{"formula": "TiWC2", "sg": "R-3m, rhombohedral", "xc": "DFT-PBEsol", "density of states within about 0.2 eV of the Fermi level [states/eV per atom]": 0.307, "mean Fermi velocity [10⁵ m/s]": 6.109, "Drude plasma energy (mean over directions) [eV]": 5.687, "Drude plasma energy (in the basal plane) [eV]": 6.005, "Drude plasma energy (along c) [eV]": 4.991, "resistivity times mean free path, ρλ (mean over directions) [10⁻¹⁶ Ω m²]": 9.934}
{"formula": "L21 SnCo2Mn", "case": "+3% uniaxial strain along [110], other dimensions held", "xc": "OFR2", "density of states within about 0.2 eV of the Fermi level [states/eV per atom]": 0.392, "mean Fermi velocity [10⁵ m/s]": 4.877, "spin polarisation near the Fermi level [%]": 58.61, "largest spin moment on one atom [μB]": 3.310, "experiment": "unstrained SnCo2Mn (L2_1, Fm-3m): ordered moment = 3.6 μB (for Mn)"}